DFT results

With PBEsol+U+SOC, we obtain for a neutral vacancy on the Mn sublattice in cubic Ba2MnO6U (No. 225) (supercell of 40 atoms) (remark: doubtful: the moment doesn't fit the electron count, so bands are partly filled on this k-mesh) a total spin magnetic moment of the cell of 12.8 μ_B, a largest single-site spin moment (m_max) of 3.987 μ_B and a largest absolute orbital contribution to an atom's magnetic moment of 1.239 μ_B. With DFT-PBEsol, we obtain for the (0001) surface plane of hexagonal Ca3N3W (No. 176) (d_slab = 12.5 Å) a work function φ of 2.79 eV. With DFT-HSE06, we obtain for the (0 0 1) surface plane of monoclinic zinc diarsenide (d_slab = 11.7 Å) a specific surface energy of 0.63 J m-2. Calculations on the (0 1 0) surface plane of monoclinic Nb2Se4V (No. 12) (d_slab = 5.2 Å) with DFT (LDA) (remark: not the ground state; doubtful: it includes the strain energy of another functional's geometry) yield a specific surface energy of 1.00 J m-2. Calculations on a neutral Rb interstitial in Rb2LiTiCl6 (P-3m1) (30-atom cell, from the pure elements) with BEEF-vdW (remark: doubtful: it includes the strain energy of another functional's geometry) yield an E_form of 0.19 eV. Calculations on rhombohedral BiGaO3 (No. 148) with HISS yield a conduction-band effective mass of 0.92 m₀. With DFT-HSE06, we obtain for a neutral Pb-on-Ca antisite defect (site 1 of 2) in rhombohedral Ca2O6PbZr (No. 146) (40-atom cell, chemical potentials of the pure elements) an E_form of 4.72 eV. With DFT-PBEsol, we obtain for rhombohedral C3W4 (No. 166) a DOS within ~0.2 eV of E_F of 0.481 states/eV per atom, a G_VRH of 155.1 GPa, an aggregate Young's modulus Y (VRH) of 407.5 GPa, a single-crystal elastic constant C11 of 577.9 GPa, a single-crystal elastic constant C12 of 236.6 GPa and a single-crystal elastic constant C13 of 270.5 GPa. With MACE-MPA-0 (machine-learned potential), we obtain for a neutral vacancy on the Sc sublattice in orthorhombic AlGaN3Sc (No. 36) (24-atom cell, chemical potentials of the pure elements) an E_form of 7.89 eV. Calculations on a neutral Ti-on-Ge antisite defect in natisite-type GeNa2O5Ti (36-atom cell, chemical potentials of the pure elements) with SevenNet-0 (machine-learned potential) yield an E_form of -3.90 eV. Calculations on the (11-20) surface of Ti2GeN (R-3m) (9.0 Å film) with DFT-r2SCAN yield a DOS within ~0.2 eV of E_F of 0.669 states/eV per atom. Calculations on Ta at the Zr position (8-fold site) in hexagonal NiSb3Zr5 (No. 193) (1 out of 20) with r²SCAN+SOC yield a DOS within ~0.4 eV of E_F of 0.603 states/eV per atom. With HLE17, we obtain for the (1 0 1) surface plane of tetragonal Cl4KTl (No. 88) (d_slab = 12.6 Å) a computed band gap of 3.03 eV. With BEEF-vdW, we obtain for Mo at the Fe position in cubic FeIr3 (No. 221) (with 11.1% molybdenum) a DOS within ~0.4 eV of E_F of 1.086 states/eV per atom, a spin polarization near E_F of 14.50 %, a total spin magnetic moment of the cell of 25.6 μ_B and a largest single-site spin moment (m_max) of 2.752 μ_B. With DFT-r2SCAN, we obtain for Mn substituting for Zr (next to 4 Mo and 9 Zr) in Zr5Mo (P4/mmm) (1 in 20) a lattice parameter a of 3.364 Å, a lattice constant c of 11.36 Å, a mean distance between the dopant and its 13 nearest neighbours of 3.057 Å and an atomic volume change ΔΩ/Ω_0 of -1.796 %. With DFT-HSE06, we obtain for the (101) surface of FeBi2 (I4/mcm) (10.9 Å film) a work function φ of 4.05 eV. Calculations on a neutral vacancy on the Bi sublattice (next to 2 Se and 4 Te) in a sheet of Bi4Sb2SeTe8 (supercell of 30 atoms) with PBEsol+D3(BJ) (remark: doubtful: the cell, or its vacuum, may be too small for this result) yield a work function φ of 5.30 eV. Calculations on the (1 0 0) surface plane of tetragonal AuHfN (No. 139) (d_slab = 7.7 Å) with DFT-r2SCAN (remark: doubtful) yield a DOS within ~0.2 eV of E_F of 0.350 states/eV per atom. With DFT-PBEsol, we obtain for a neutral vacancy on the Sr sublattice in orthorhombic Fe3O3S2Sr2 (No. 55) (supercell of 40 atoms) a DOS within ~0.4 eV of E_F of 0.589 states/eV per atom, a spin polarization near E_F of -28.31 %, a total spin magnetic moment of the cell of 42.81 μ_B and a largest single-site spin moment (m_max) of 3.111 μ_B. With DFT-PBEsol, we obtain for Ir at the Si position in zinc metasilicate ilmenite (1 out of 8) a total spin magnetic moment of the cell of 1 μ_B and a largest single-site spin moment (m_max) of 0.477 μ_B. With HISS, we obtain for the (10-10) surface plane of hexagonal Al3Ge2Sc3Zn (No. 189) (d_slab = 5.9 Å) (remark: doubtful: it includes the strain energy of another functional's geometry) a specific surface energy of 1.20 J m-2. Calculations on I substituting for Cl in a sheet of HfS2Cl2 (1 in 12) with DFT-PBEsol yield an energy of substitution of 1.00 eV. Calculations on monoclinic Ba2Li2S5Zr (No. 12) with r²SCAN+rVV10 yield a computed direct gap E_g,dir of 1.590 eV. Calculations on trigonal CoFe2 (No. 164) with DFT-HSE06 yield a computed band gap of 0.00 eV. Calculations on CsICl6 (R-3m) with DFT-PBEsol yield a single-crystal elastic constant C13 of 4.03 GPa, a single-crystal elastic constant C33 of 25.12 GPa, a single-crystal elastic constant C44 of 2.11 GPa, a VRH Poisson's ratio of 0.313, a speed of sound (longitudinal, polycrystalline) of 1.972 km s⁻¹ and a shear sound speed (polycrystalline) of 1.028 km s⁻¹. With DFT (LDA), we obtain for Rb2CaZn2Se4 (C2/m) a conduction-band effective mass of 0.18 m₀. With DFT-r2SCAN, we obtain for Ga at the Ti position in trigonal Ba3HfO9Ti2 (No. 164) (1 out of 6) an energy of substitution of 6.20 eV. With r²SCAN+rVV10, we obtain for the (10-10) surface plane of trigonal Al2Cu4Zn3 (No. 164) (d_slab = 14.3 Å) (remark: doubtful: it includes the strain energy of another functional's geometry) a specific surface energy of 1.49 J m-2. With DFT-PBEsol, we obtain for Zr at the Hf position (4-fold site) in trigonal As2Hf6Pd (No. 157) (1 out of 18) a DOS within ~0.4 eV of E_F of 0.624 states/eV per atom. Calculations on the (0 1 0) surface plane of monoclinic O6Ta2V (No. 12) (d_slab = 7.4 Å) with DFT-HSE06 yield an ionization energy of 4.18 eV. Calculations on the (1 1 0) surface plane of tetragonal ordered Hf0.5Zr0.5Ag (No. 99) (d_slab = 4.8 Å) with DFT-HSE06 (remark: doubtful: it includes the strain energy of another functional's geometry) yield a specific surface energy of 1.61 J m-2. With HSE12, we obtain for tetragonal Sc4Zn (No. 139) a computed band gap of 0.00 eV.